Computed values

With HSE06, we obtain for Co₅USi₃ in P4/mmm ((001) biaxial strain, ε∥ = +2.25%, ε⊥ = 0) (remark: doubtful: a control may not isolate what it is meant to, or may not be quite as described) a density of states within about 0.2 eV of the Fermi level of 0.350 states/eV per atom and a largest spin moment on one atom of 2.103 μB.

With PBEsol, we obtain for Ga₃AsSb₂ in Cm a density of states within about 0.2 eV of the Fermi level of 0.374 states/eV per atom.